Relaxed structures from a DFT study of a Ge vacancy near the interface of SiO2 on Si0.75Ge0.25(110) strained to Si

They can include metastable forms and reference structures, such as a clean host or a free molecule. Learned potentials proposed many of the starting structures, and made any amorphous part.

A periodic cell (Ge23H6O73Si128, charge +2), relaxed in r2SCAN:
230
Lattice="10.8886 0 0 0 11.5491 0 -0.1192 0.8476 31.2664" pbc="T T T"
Si 1.509 4.099 0.542
Si 1.49 0.329 0.615
Si 7.929 2.164 0.629
Si 7.959 6.085 0.63
Si 1.464 7.906 0.647
Si 2.859 6.042 0.696
Si 2.723 9.887 0.701
Si 6.626 0.22 0.843
Si 2.901 2.205 0.77
Si 6.678 4.14 0.833
Si 6.702 8.044 0.842
Si 8.071 9.94 0.802
Si 0 0.305 2.507
Si 9.491 2.208 2.457
Si 0.019 4.123 2.457
Si 9.492 6.029 2.467
Ge 0.015 7.952 2.569
Si 9.537 9.926 2.622
Si 4.022 6.05 2.745
Si 3.981 9.913 2.694
Si 5.348 0.248 2.782
Si 4.047 2.184 2.789
Ge 5.402 4.125 2.812
Ge 5.385 7.996 2.8
Si 1.226 0.273 4.546
Si 8.158 2.197 4.466
Si 1.286 4.159 4.493
Si 8.198 6.044 4.497
Si 6.787 0.29 4.616
Ge 2.615 2.192 4.648
Si 1.295 7.944 4.611
Ge 2.641 9.902 4.641
Ge 8.183 9.898 4.605
Si 6.852 4.135 4.662
Si 2.663 6.045 4.65
Si 6.816 7.947 4.674
Si 10.836 0.238 6.518
Ge 9.457 2.179 6.483
Ge -0.021 4.15 6.495
Si 9.495 6.089 6.469
Si 5.472 0.249 6.563
Ge 4.082 2.201 6.591
Si 5.465 4.14 6.565
Si 4.082 6.044 6.57
Si -0.024 7.973 6.553
Si 5.429 7.97 6.584
Si 4.081 9.902 6.564
Si 9.501 9.877 6.59
Ge 8.124 6.06 8.43
Ge 1.349 0.26 8.461
Si 6.809 0.258 8.5
Si 2.707 2.206 8.528
Si 8.119 2.196 8.476
Si 1.348 4.098 8.473
Si 6.754 4.122 8.505
Si 1.342 7.997 8.481
Si 6.727 7.985 8.542
Si 2.746 9.869 8.505
Si 8.155 9.866 8.525
Ge 2.712 6.044 8.596
Si 9.498 2.175 10.397
Si -0.012 4.106 10.381
Ge 9.535 6.071 10.411
Si 9.541 9.888 10.441
Si -0.016 11.806 10.431
Ge 5.429 11.807 10.447
Si 4.021 2.187 10.455
Ge 5.397 4.121 10.505
Si 0.069 7.978 10.454
Si 5.409 7.974 10.53
Si 4.043 9.871 10.469
Si 4.034 6.082 10.629
Si 8.155 2.186 12.318
Si 2.726 2.144 12.404
Si 1.202 3.906 12.369
Si 6.803 4.088 12.412
Ge 8.137 6.056 12.393
Si 1.357 8.006 12.425
Si 6.767 8.011 12.441
Si 2.742 9.873 12.431
Ge 8.187 9.903 12.392
Si 1.318 11.774 12.369
Si 6.79 11.839 12.404
Ge 4.007 6.099 14.061
Ge 9.539 2.218 14.239
Si 4.07 2.171 14.324
Si 5.389 4.098 14.266
Si 9.523 6.086 14.315
Si 5.439 11.828 14.325
Si 0.024 4.194 14.354
Si 0.019 7.964 14.353
Si 5.406 8.026 14.353
Si 4.045 9.936 14.404
Si 9.505 9.869 14.367
Ge 0.034 11.778 14.375
Si 2.737 6.05 16.118
Si 1.487 4.104 16.184
Si 6.705 4.138 16.223
Ge 8.079 6.069 16.207
Si 8.078 9.887 16.248
Si 6.779 11.833 16.241
Si 2.79 2.163 16.279
Ge 8.184 2.225 16.254
Ge 1.318 7.976 16.372
Si 6.662 8.004 16.379
Si 2.721 9.927 16.385
Si 1.361 11.851 16.359
Si 0.185 4.197 18.087
Si 4.023 6.005 18.113
Si 9.523 5.952 18.066
Si 4.136 2.184 18.222
Si 9.644 2.341 18.179
Si 5.437 4.128 18.216
Si 9.405 9.949 18.173
Si 5.483 11.802 18.215
Si 10.685 7.973 18.262
Si -0.055 11.813 18.268
Si 5.273 7.953 18.377
Si 4.008 9.993 18.391
H 3.213 2.167 19.395
O 8.602 2.784 19.371
O 8.611 5.531 19.371
O 2.997 5.98 19.392
O 0.995 4.307 19.527
O 6.477 11.741 19.517
O 6.382 4.165 19.566
O 8.53 10.081 19.561
O 0.829 11.583 19.63
O 3.125 10.32 19.747
O 6.074 7.654 19.796
Si 7.954 4.161 19.95
Si 1.912 5.333 20.402
Si 7.438 10.854 20.474
Si 0.301 7.926 20.553
Si 1.772 10.67 20.594
O 1.041 6.55 21.008
O 1.102 9.259 20.997
H 9.86 7.958 21.187
Si 6.098 8.184 21.332
O 6.629 9.713 21.278
O 8.251 4.146 21.504
O 8.108 11.882 21.515
O 2.605 4.54 21.604
O 4.617 8.216 21.994
O 1.969 11.489 21.951
O 6.992 7.215 22.288
O 3.122 2.122 22.556
O 5.005 3.987 22.567
Si 3.407 3.706 22.714
Si 7.733 0.833 23.016
O 6.648 2.02 23.006
Si 8.739 4.608 22.961
O 9.193 6.17 23.014
Si 2.118 1.007 23.162
O 9.989 3.721 23.433
Si 8.104 7.281 23.491
O 0.748 1.718 23.646
Si 6.115 3.413 23.615
Si 4.439 8.346 23.607
O 8.417 8.875 23.655
O 9.076 1.267 23.769
O 7.035 11.168 23.786
O 7.398 4.373 23.856
O 3.2 9.293 23.974
Si 10.24 2.3 24.178
O 2.96 4.077 24.235
O 4.117 6.872 24.213
O 5.821 8.932 24.233
Si 7.23 9.716 24.418
O 2.73 11.797 24.457
O 0.796 10.134 24.823
H 0.351 9.286 24.888
O 5.345 3.264 25.042
Si 2.398 10.291 24.971
O 7.826 6.86 25.05
Si 3.898 3.807 25.543
Si 3.611 6.702 25.748
O 10.138 2.554 25.783
O 2.006 6.962 25.85
O 7.584 9.921 25.981
O 10.291 7.183 26.126
O 9.085 4.902 26.339
O 4.007 5.236 26.305
Si 8.815 6.495 26.286
O 3.239 2.699 26.5
O 2.869 10.031 26.506
H 6.667 12.258 26.497
O 4.372 7.847 26.587
Si 0.809 7.051 26.928
Si 9.474 3.455 26.951
Si 6.765 10.891 27.008
O 5.307 10.271 27.223
Si 4.065 9.273 27.29
O 8.136 2.816 27.621
O 8.137 7.055 27.64
O 1.375 1.322 27.797
Si 2.649 2.299 27.936
O 0.871 5.783 27.904
O 1.023 8.328 27.885
O 10.481 3.595 28.217
O 7.481 10.885 28.461
O 9.866 12.043 28.561
O 2.181 3.646 28.718
O 9.691 9.437 28.722
O 3.746 1.508 28.834
Si 0.796 4.476 28.822
O 3.835 8.875 28.853
Si 7.467 3.367 28.988
O 7.399 4.967 28.954
Si 7.43 6.567 28.997
Si 0.541 12.139 28.964
O 5.943 2.857 29.088
O 5.92 7.152 29.1
Si 0.368 9.196 29.058
Si 8.938 10.821 29.098
O 1.117 10.633 29.152
Si 4.805 2.077 29.908
Si 4.761 7.996 29.854
O 8.318 2.916 30.314
O 8.317 7.008 30.302
O 0.659 1.351 30.399
O 0.554 4.872 30.379
O 0.491 8.514 30.523
O 3.797 6.989 30.692
O 8.87 10.91 30.712
O 5.512 0.912 30.786
H 3.566 10.755 30.844
O 4.004 3.057 30.924
O 5.505 9.017 30.869
H 5.569 5.033 30.997

A periodic cell (Ge23H6O73Si128, charge +2), relaxed in HSE06:
230
Lattice="10.8886 0 0 0 11.5491 0 -0.1192 0.8476 31.2664" pbc="T T T"
Si 1.497 0.326 0.641
Si 1.513 4.096 0.553
Si 7.957 6.086 0.64
Si 7.929 2.17 0.653
Si 2.858 6.043 0.703
Si 1.468 7.906 0.662
Si 2.726 9.886 0.727
Si 2.902 2.205 0.789
Si 8.059 9.943 0.81
Si 6.624 0.227 0.862
Si 6.68 4.142 0.852
Si 6.7 8.041 0.853
Si -0.003 0.307 2.52
Si 9.494 2.209 2.473
Si 0.017 4.126 2.464
Si 9.491 6.027 2.474
Ge 0.011 7.952 2.578
Si 9.536 9.927 2.624
Si 3.984 9.913 2.713
Si 5.347 0.25 2.798
Si 4.051 2.183 2.802
Ge 5.401 4.129 2.83
Si 4.02 6.049 2.754
Ge 5.383 7.996 2.811
Si 8.157 2.198 4.474
Si 1.286 4.163 4.497
Si 8.2 6.045 4.501
Si 1.222 0.272 4.555
Si 6.79 0.29 4.624
Si 1.295 7.944 4.619
Ge 8.182 9.9 4.608
Ge 2.609 2.194 4.653
Si 6.857 4.136 4.674
Si 2.661 6.048 4.657
Si 6.821 7.943 4.681
Ge 2.637 9.906 4.653
Si 10.832 0.239 6.522
Ge 9.456 2.179 6.488
Ge -0.023 4.153 6.497
Si 9.496 6.091 6.468
Si 5.476 0.249 6.569
Ge 4.086 2.2 6.592
Si 5.466 4.143 6.569
Si 4.087 6.045 6.57
Si 5.431 7.972 6.586
Si 10.862 7.976 6.554
Si 4.087 9.902 6.569
Si 9.502 9.876 6.592
Ge 8.122 6.062 8.426
Ge 1.351 0.259 8.459
Si 6.816 0.255 8.501
Si 2.708 2.206 8.525
Si 8.115 2.199 8.478
Si 1.351 4.094 8.473
Si 6.751 4.124 8.508
Si 1.345 8.001 8.473
Si 6.728 7.987 8.541
Si 2.75 9.87 8.503
Si 8.159 9.865 8.525
Ge 2.706 6.048 8.588
Si 4.016 2.187 10.449
Si 9.495 2.169 10.392
Si -0.017 4.099 10.372
Ge 9.536 6.069 10.405
Si 0.077 7.972 10.443
Si 9.549 9.882 10.438
Si -0.017 11.804 10.424
Ge 5.431 11.811 10.443
Ge 5.393 4.121 10.508
Si 5.416 7.988 10.529
Si 4.045 9.875 10.463
Si 4.046 6.097 10.606
Si 8.152 2.186 12.309
Si 2.73 2.129 12.398
Si 1.169 3.859 12.37
Si 6.805 4.088 12.406
Ge 8.137 6.058 12.384
Si 1.359 8.027 12.42
Si 6.769 8.014 12.439
Si 2.756 9.883 12.425
Ge 8.19 9.905 12.386
Si 1.315 11.769 12.36
Si 6.791 11.84 12.399
Ge 4.004 6.111 14.058
Ge 9.543 2.216 14.223
Si 5.38 4.098 14.246
Si 4.069 2.169 14.314
Si 9.524 6.089 14.302
Si 5.407 8.041 14.345
Si 5.443 11.833 14.317
Si 0.021 4.199 14.358
Si 0.025 7.959 14.351
Si 4.046 9.944 14.4
Si 9.511 9.863 14.359
Ge 0.037 11.775 14.366
Si 2.734 6.054 16.114
Ge 8.184 2.231 16.236
Si 1.494 4.103 16.175
Si 6.701 4.142 16.197
Ge 8.075 6.075 16.19
Si 8.079 9.886 16.235
Si 6.785 11.832 16.229
Si 2.795 2.163 16.266
Si 1.366 11.853 16.346
Ge 1.316 7.98 16.372
Si 6.656 8.009 16.374
Si 2.722 9.931 16.375
Si 9.522 5.949 18.046
Si 0.188 4.201 18.073
Si 4.032 5.999 18.102
Si 4.146 2.183 18.2
Si 9.651 2.345 18.158
Si 5.445 4.124 18.191
Si 9.404 9.958 18.16
Si -0.052 11.817 18.249
Si 5.486 11.801 18.199
Si 10.671 7.974 18.253
Si 5.265 7.956 18.373
Si 4.005 9.999 18.381
O 8.612 5.521 19.344
H 3.225 2.173 19.372
O 8.616 2.781 19.353
O 3.011 5.956 19.378
O 6.393 4.15 19.533
O 0.995 4.314 19.51
O 8.535 10.104 19.545
O 6.47 11.735 19.504
O 0.831 11.592 19.608
O 3.124 10.341 19.729
O 6.058 7.66 19.792
Si 7.961 4.153 19.927
Si 1.916 5.33 20.388
Si 0.306 7.928 20.537
Si 7.436 10.859 20.462
Si 1.768 10.681 20.574
O 1.057 6.558 20.979
O 1.109 9.263 20.959
H 9.877 7.957 21.19
Si 6.101 8.186 21.328
O 6.638 9.71 21.258
O 8.255 4.143 21.479
O 8.093 11.888 21.508
O 2.59 4.54 21.599
O 1.941 11.489 21.938
O 4.627 8.223 21.999
O 6.997 7.222 22.281
O 3.077 2.12 22.539
O 4.98 3.958 22.552
Si 3.383 3.695 22.706
Si 8.719 4.601 22.943
Si 7.718 0.823 23.012
O 6.636 2.009 23.009
O 9.18 6.159 23.003
Si 2.085 1.002 23.153
O 9.954 3.705 23.431
Si 8.102 7.274 23.49
O 0.717 1.706 23.643
Si 6.094 3.403 23.602
Si 4.446 8.349 23.61
O 8.421 8.864 23.655
O 9.055 1.252 23.775
O 7.367 4.378 23.819
O 7.022 11.15 23.766
O 3.224 9.315 23.971
Si 10.212 2.29 24.181
O 2.95 4.065 24.228
O 4.095 6.884 24.212
O 5.835 8.91 24.236
Si 7.235 9.707 24.412
O 2.71 11.802 24.444
O 0.813 10.114 24.829
H 0.378 9.266 24.908
O 5.334 3.263 25.031
O 7.838 6.852 25.05
Si 2.41 10.296 24.97
Si 3.889 3.805 25.535
Si 3.599 6.705 25.747
O 10.114 2.55 25.783
O 1.998 6.959 25.865
O 7.594 9.932 25.967
O 10.289 7.167 26.149
O 9.07 4.894 26.346
O 4.001 5.236 26.286
Si 8.811 6.486 26.296
O 3.237 2.703 26.501
O 2.896 10.04 26.499
H 6.655 12.257 26.485
O 4.364 7.842 26.586
Si 0.806 7.052 26.948
Si 9.47 3.455 26.96
Si 6.775 10.893 26.999
O 5.33 10.253 27.225
Si 4.08 9.27 27.29
O 8.126 7.044 27.646
O 8.146 2.818 27.652
O 1.392 1.321 27.824
Si 2.66 2.307 27.942
O 0.881 5.799 27.936
O 1.016 8.337 27.893
O 10.496 3.607 28.206
O 7.504 10.9 28.44
O 9.886 12.044 28.586
O 2.188 3.654 28.714
O 9.699 9.445 28.745
O 3.767 1.529 28.834
Si 0.805 4.479 28.83
O 3.852 8.873 28.852
Si 7.478 3.372 29.017
O 7.402 4.968 28.973
Si 7.429 6.564 29.01
Si 0.558 12.136 28.988
O 5.957 2.864 29.122
O 5.92 7.145 29.114
Si 0.374 9.201 29.074
Si 8.945 10.829 29.107
O 1.129 10.63 29.168
Si 4.809 2.088 29.927
Si 4.763 7.994 29.862
O 8.326 2.93 30.343
O 8.312 7.005 30.314
O 0.677 1.339 30.423
O 0.566 4.856 30.39
O 0.502 8.521 30.536
O 3.792 6.997 30.7
O 8.841 10.915 30.715
O 5.506 0.926 30.81
O 3.995 3.059 30.936
O 5.507 9.009 30.879
H 3.572 10.754 30.873
H 5.567 5.031 31.021

A periodic cell (Ge23H6O73Si128, charge +1, net moment 1 μB), relaxed in HSE06:
230
Lattice="10.8886 0 0 0 11.5491 0 -0.1192 0.8476 31.2664" pbc="T T T"
Si 1.511 4.096 0.569
Si 1.494 0.327 0.663
Si 7.928 2.173 0.671
Si 2.855 6.044 0.733
Si 7.953 6.09 0.652
Si 1.466 7.907 0.681
Si 2.9 2.205 0.806
Si 2.724 9.887 0.75
Si 8.053 9.945 0.825
Si 6.617 0.229 0.87
Si 6.676 4.144 0.869
Si 6.694 8.043 0.868
Si -0.01 0.307 2.538
Si 9.489 2.211 2.494
Si 0.015 4.128 2.48
Si 9.485 6.026 2.487
Ge 0.006 7.952 2.594
Si 9.528 9.927 2.641
Si 3.982 9.913 2.736
Si 5.347 0.251 2.812
Si 4.049 2.184 2.818
Ge 5.399 4.132 2.85
Si 4.011 6.049 2.792
Ge 5.379 7.995 2.829
Si 8.156 2.203 4.5
Si 1.281 4.166 4.519
Si 8.197 6.045 4.518
Si 1.216 0.273 4.574
Si 6.789 0.291 4.641
Si 1.291 7.941 4.638
Ge 8.179 9.896 4.63
Ge 2.604 2.197 4.669
Si 6.851 4.138 4.698
Si 2.66 6.047 4.709
Si 6.813 7.938 4.705
Ge 2.63 9.905 4.671
Si 10.827 0.242 6.543
Ge 9.454 2.185 6.518
Ge -0.016 4.16 6.526
Si 9.491 6.09 6.487
Si 5.463 0.249 6.578
Ge 4.079 2.204 6.608
Si 5.457 4.15 6.592
Si -0.024 7.971 6.577
Si 5.423 7.965 6.612
Si 4.082 9.896 6.584
Si 9.502 9.873 6.615
Si 4.066 6.043 6.656
Ge 8.113 6.06 8.441
Ge 1.357 0.265 8.473
Si 6.8 0.256 8.505
Si 2.708 2.219 8.545
Si 8.096 2.198 8.498
Si 1.343 4.106 8.516
Si 6.733 4.126 8.534
Si 1.355 7.993 8.497
Si 2.747 9.871 8.519
Si 8.139 9.864 8.537
Si 6.713 7.981 8.571
Ge 2.72 6.044 8.725
Si 9.488 2.17 10.391
Si -0.015 4.066 10.413
Ge 9.543 6.043 10.405
Si 0.046 7.976 10.432
Si 9.539 9.898 10.436
Si -0.018 11.809 10.43
Ge 5.421 11.816 10.448
Si 4.013 2.197 10.475
Ge 5.378 4.143 10.53
Si 4.052 9.869 10.473
Si 5.408 7.969 10.559
Si 4.003 6.106 10.876
Si 8.161 2.17 12.313
Si 1.316 4.069 12.332
Si 2.688 2.17 12.391
Si 6.822 4.075 12.403
Ge 8.143 6.056 12.385
Si 6.791 8.026 12.442
Si 1.303 8.096 12.401
Si 2.752 9.897 12.423
Ge 8.197 9.918 12.388
Si 1.323 11.794 12.36
Si 6.786 11.84 12.399
Ge 4.029 6.114 13.855
Ge 9.541 2.223 14.233
Si 5.388 4.102 14.23
Si 4.064 2.178 14.282
Si 0.039 4.164 14.287
Si 9.543 6.06 14.295
Si 0.008 7.957 14.343
Si 5.417 8.028 14.335
Si 5.433 11.836 14.309
Si 4.055 9.935 14.389
Si 9.511 9.875 14.36
Ge 0.038 11.782 14.361
Si 2.768 6.048 15.986
Si 1.496 4.114 16.122
Si 2.802 2.175 16.243
Ge 8.174 2.216 16.219
Si 6.708 4.132 16.176
Ge 8.08 6.066 16.174
Si 8.072 9.884 16.228
Si 6.77 11.825 16.224
Ge 1.342 7.969 16.331
Si 1.378 11.86 16.332
Si 6.659 8.001 16.361
Si 2.726 9.932 16.359
Si 0.196 4.201 18.028
Si 9.531 5.949 18.022
Si 4.034 5.991 18.017
Si 9.652 2.348 18.125
Si 9.416 9.961 18.138
Si 4.15 2.188 18.181
Si 5.456 4.126 18.159
Si 10.689 7.972 18.211
Si -0.045 11.824 18.229
Si 5.478 11.795 18.192
Si 5.258 7.946 18.352
Si 3.999 9.993 18.369
O 8.646 2.792 19.348
O 8.642 5.53 19.344
O 2.981 5.93 19.274
H 3.231 2.19 19.356
O 6.41 4.163 19.501
O 0.976 4.295 19.489
O 8.554 10.101 19.535
O 6.471 11.722 19.497
O 0.825 11.599 19.602
O 3.112 10.323 19.723
O 6.035 7.642 19.786
Si 7.975 4.162 19.904
Si 1.921 5.319 20.325
Si 7.446 10.847 20.442
Si 0.313 7.916 20.493
Si 1.756 10.674 20.559
O 1.088 6.557 20.938
O 1.084 9.262 20.949
H 9.884 7.913 21.149
O 6.655 9.694 21.245
Si 6.098 8.178 21.313
O 8.233 4.147 21.468
O 2.617 4.542 21.541
O 8.093 11.874 21.501
O 1.931 11.475 21.934
O 4.629 8.233 21.998
O 6.984 7.214 22.282
O 3.056 2.12 22.515
O 4.979 3.943 22.531
Si 3.378 3.695 22.667
Si 8.706 4.592 22.928
Si 7.714 0.81 23
O 6.629 1.994 23.003
O 9.17 6.15 23.003
Si 2.074 0.997 23.137
O 9.941 3.695 23.418
Si 8.092 7.265 23.486
O 0.707 1.699 23.643
Si 6.086 3.391 23.586
Si 4.447 8.353 23.606
O 8.419 8.854 23.653
O 9.046 1.243 23.775
O 7.359 4.364 23.813
O 7.019 11.14 23.76
O 3.228 9.321 23.974
Si 10.201 2.285 24.175
O 2.942 4.07 24.19
O 4.084 6.889 24.206
O 5.833 8.905 24.247
Si 7.236 9.701 24.41
O 2.71 11.809 24.434
O 0.82 10.115 24.841
H 0.4 9.257 24.882
O 5.315 3.255 25.012
O 7.83 6.847 25.049
Si 2.418 10.305 24.971
Si 3.868 3.801 25.505
Si 3.582 6.703 25.738
O 10.102 2.555 25.778
O 1.981 6.96 25.859
O 7.603 9.93 25.963
O 10.276 7.171 26.158
O 3.978 5.229 26.264
Si 8.798 6.488 26.301
O 9.061 4.896 26.354
O 3.211 2.704 26.475
O 2.912 10.051 26.499
H 6.641 12.243 26.485
O 4.347 7.83 26.59
Si 9.467 3.456 26.963
Si 0.797 7.059 26.951
Si 6.781 10.882 27.001
O 5.346 10.222 27.235
Si 4.08 9.26 27.297
O 8.109 7.05 27.648
O 8.149 2.817 27.666
O 1.393 1.325 27.833
Si 2.66 2.315 27.931
O 0.874 5.809 27.943
O 1.015 8.346 27.89
O 10.502 3.611 28.201
O 7.515 10.902 28.437
O 9.892 12.047 28.602
O 2.195 3.666 28.698
O 3.78 1.545 28.814
Si 0.809 4.484 28.833
O 9.706 9.449 28.757
O 3.848 8.865 28.858
Si 7.482 3.376 29.032
O 7.411 4.971 28.975
Si 7.422 6.567 29.02
Si 0.565 12.14 29.002
O 5.958 2.876 29.133
O 5.909 7.138 29.124
Si 0.382 9.204 29.083
Si 8.949 10.832 29.12
O 1.137 10.634 29.17
Si 4.806 2.096 29.93
Si 4.758 7.993 29.879
O 8.305 7.012 30.32
O 0.686 1.341 30.435
O 8.327 2.936 30.357
O 0.576 4.853 30.393
O 0.516 8.521 30.54
O 3.79 7.003 30.726
O 8.834 10.915 30.725
O 5.503 0.933 30.811
O 3.977 3.057 30.933
O 5.51 9.013 30.883
H 3.563 10.756 30.889
H 5.568 5.027 31.033

A periodic cell (Ge23H6O73Si128), relaxed in HSE06:
230
Lattice="10.8886 0 0 0 11.5491 0 -0.1192 0.8476 31.2664" pbc="T T T"
Si 1.503 4.055 0.561
Si 1.491 0.278 0.668
Si 7.924 2.119 0.661
Si 2.851 6 0.707
Si 7.95 6.038 0.658
Si 1.455 7.86 0.689
Si 2.893 2.16 0.803
Si 2.717 9.836 0.755
Si 8.053 9.893 0.833
Si 6.612 0.176 0.865
Si 6.672 4.09 0.866
Si 6.692 7.991 0.879
Si -0.009 0.242 2.543
Si 9.486 2.142 2.481
Si 0.008 4.063 2.462
Si 9.484 5.968 2.489
Ge 0.005 7.893 2.61
Si 4.012 5.993 2.749
Si 3.973 9.85 2.74
Si 9.524 9.865 2.652
Si 5.336 0.186 2.804
Si 4.038 2.12 2.815
Ge 5.391 4.069 2.841
Ge 5.378 7.939 2.838
Si 8.141 2.118 4.477
Si 1.276 4.09 4.489
Si 8.191 5.982 4.517
Si 1.208 0.193 4.588
Si 6.776 0.212 4.635
Si 2.656 5.977 4.648
Ge 8.175 9.826 4.642
Ge 2.601 2.12 4.675
Si 6.856 4.064 4.679
Si 1.291 7.874 4.659
Si 6.809 7.874 4.718
Ge 2.635 9.837 4.687
Ge 9.434 2.084 6.491
Ge 10.827 4.064 6.46
Si 9.479 6.023 6.49
Ge 4.095 2.119 6.608
Si 5.474 4.069 6.57
Si 4.081 5.959 6.552
Si 5.425 7.887 6.629
Si 10.862 7.897 6.607
Si 4.083 9.821 6.609
Si 9.473 9.773 6.646
Si 5.486 11.711 6.598
Si 10.807 11.696 6.555
Si 1.305 4.011 8.407
Si 2.7 2.139 8.527
Si 8.116 2.122 8.493
Si 6.761 4.044 8.512
Ge 2.691 5.932 8.514
Ge 8.124 6.001 8.466
Si 1.354 7.906 8.535
Si 2.738 9.795 8.542
Ge 1.339 11.737 8.487
Si 6.848 11.699 8.525
Si 8.144 9.719 8.61
Si 6.632 7.854 8.657
Si 4.052 2.064 10.433
Si 9.507 2.154 10.395
Si 0.039 4.036 10.364
Ge 9.597 6.017 10.42
Ge 5.445 11.687 10.447
Ge 5.37 4.04 10.459
Si 4.028 9.762 10.515
Si 9.611 9.771 10.497
Si -0.041 11.759 10.452
Si 5.196 7.735 10.632
Si 0.211 7.876 10.599
Si 3.689 5.736 10.691
Si 1.688 4.319 12.034
Si 2.709 2.198 12.326
Si 8.142 2.225 12.303
Si 6.755 4.124 12.389
Ge 8.147 6.064 12.379
Si 6.7 7.969 12.448
Ge 8.159 9.865 12.384
Si 1.34 11.825 12.355
Si 6.817 11.845 12.396
Si 2.74 9.928 12.471
Si 1.623 7.879 12.638
Ge 9.656 2.387 14.132
Si 0.25 4.335 14.07
Ge 3.781 6.397 14.079
Si 4.064 2.28 14.238
Si 5.252 4.297 14.181
Si 5.464 0.403 14.309
Si 9.602 6.124 14.262
Si 9.517 9.912 14.347
Ge 0.016 11.854 14.329
Si 0.044 8.036 14.376
Si 5.403 8.125 14.401
Si 4.085 10.058 14.406
Ge 8.24 2.389 16.133
Si 1.498 4.206 16.066
Si 6.662 4.253 16.108
Ge 8.103 6.136 16.139
Si 2.794 2.257 16.199
Si 2.737 6.157 16.219
Si 8.102 9.989 16.222
Si 6.847 11.963 16.194
Si 1.372 11.934 16.302
Ge 1.301 8.063 16.42
Si 6.705 8.1 16.37
Si 2.725 10.011 16.365
Si 0.21 4.284 17.984
Si 9.521 6.009 18.015
Si 4.151 2.273 18.131
Si 9.676 2.432 18.097
Si 5.461 4.207 18.135
Si 4.061 6.085 18.148
Si 5.515 11.907 18.15
Si 9.408 10.055 18.15
Si -0.027 11.897 18.212
Si 10.63 8.052 18.257
Si 4.04 10.094 18.339
Si 5.304 8.039 18.352
H 3.245 2.259 19.316
O 8.663 2.828 19.335
O 8.64 5.567 19.339
O 1.084 4.415 19.392
O 6.42 4.18 19.48
O 3.145 6.034 19.513
O 8.526 10.202 19.537
O 6.443 11.821 19.509
O 0.857 11.669 19.584
O 3.18 10.446 19.714
O 6.084 7.744 19.792
Si 7.98 4.192 19.884
Si 1.942 5.391 20.365
Si 7.418 10.94 20.443
Si 0.312 7.989 20.515
Si 1.799 10.743 20.526
O 1.05 6.603 20.949
O 1.168 9.308 20.897
H 9.934 8.053 21.264
Si 6.11 8.261 21.318
O 6.642 9.787 21.27
O 8.229 4.175 21.455
O 8.07 11.953 21.514
O 2.505 4.548 21.614
O 1.935 11.514 21.929
O 4.639 8.284 22.007
O 6.993 7.287 22.285
O 3.06 2.142 22.566
O 4.932 3.998 22.551
Si 3.334 3.725 22.703
Si 8.688 4.628 22.915
Si 7.683 0.86 23.014
O 6.589 2.036 23.021
O 9.16 6.184 22.998
Si 2.058 1.016 23.144
O 9.918 3.731 23.425
Si 8.097 7.308 23.489
O 0.682 1.721 23.625
Si 6.055 3.442 23.588
Si 4.453 8.381 23.613
O 8.424 8.896 23.678
O 9.012 1.29 23.795
O 7.333 4.413 23.794
O 7.005 11.181 23.778
O 3.227 9.338 23.99
Si 10.186 2.318 24.17
O 2.912 4.093 24.234
O 4.094 6.91 24.208
O 5.833 8.937 24.265
Si 7.233 9.74 24.422
O 2.664 11.819 24.452
H 0.399 9.226 24.872
O 0.803 10.092 24.851
O 5.306 3.301 25.025
O 7.833 6.872 25.05
Si 2.398 10.309 24.982
Si 3.856 3.824 25.532
Si 3.582 6.723 25.736
O 10.115 2.572 25.776
O 1.98 6.979 25.848
O 7.599 9.966 25.977
O 10.276 7.158 26.164
O 9.041 4.894 26.348
O 3.969 5.254 26.286
Si 8.792 6.488 26.3
H 6.644 0.724 26.532
O 3.216 2.709 26.496
O 2.892 10.062 26.513
O 4.344 7.854 26.587
Si 0.801 7.043 26.949
Si 9.458 3.457 26.96
Si 6.772 10.902 27.023
O 5.329 10.253 27.231
Si 4.071 9.278 27.302
O 8.143 2.801 27.651
O 8.106 7.035 27.653
O 1.383 1.303 27.833
Si 2.653 2.29 27.94
O 0.901 5.775 27.913
O 1.014 8.315 27.907
O 10.487 3.61 28.201
O 7.502 10.885 28.462
O 9.883 12.02 28.606
O 2.183 3.633 28.715
O 9.697 9.424 28.749
O 3.771 1.506 28.812
Si 0.806 4.467 28.829
O 3.855 8.87 28.86
Si 7.469 3.346 29.021
O 7.389 4.942 28.955
Si 7.411 6.539 29.017
Si 0.558 12.113 29.003
O 5.949 2.835 29.119
O 5.9 7.118 29.109
Si 0.37 9.178 29.091
Si 8.944 10.805 29.13
O 1.129 10.605 29.165
Si 4.803 2.052 29.927
Si 4.749 7.967 29.871
O 8.316 2.9 30.34
O 8.294 6.967 30.32
O 0.68 1.304 30.438
O 0.565 4.843 30.382
O 0.492 8.498 30.548
O 3.761 6.965 30.677
O 8.842 10.872 30.735
O 5.504 0.884 30.796
O 3.976 3.01 30.931
O 5.499 8.96 30.898
H 3.555 10.702 30.893
H 5.576 4.981 31.019
